{"compound": "Au3CuIn", "system": "(100)-oriented slab, around 8 Å in thickness, indices relative to the ordered structure's axes, outermost In exchanged for Sn", "method": "DFT (r2SCAN)", "work function [eV]": 4.67}
{"compound": "chalcopyrite CuBSe2", "space_group": "I-42d", "system": "Ga substituting for Cu, 1 in 8", "method": "WC", "calculated widest gap near the Fermi level [eV]": 0.352, "calculated gap between filled and empty levels [eV]": 0.000}